Q: What does r²SCAN give for the hafnium titanium tin boride Hf$_3$Ti$_2$SnB$_8$ (P$\bar{6}$m2, #187)?
A: The energy above competing phases is 20 meV/atom and the states at Fermi level is 0.15 per eV per atom.

Task: estimate the r²SCAN result for the niobium germanide Nb$_2$Ge (Pnma, #62).
Answer: energy above competing phases -16 meV/atom and states at Fermi level 0.37 per eV per atom

Q: What does r²SCAN+rVV10 give for LuCuZn2Te4 (R3m)?
A: The energy above competing phases is 28 meV/atom.

Q: What does r²SCAN give for the calcium cadmium oxide Ca$_3$CdO$_4$ (I4/mmm, #139)?
A: The energy above competing phases is 0 meV/atom.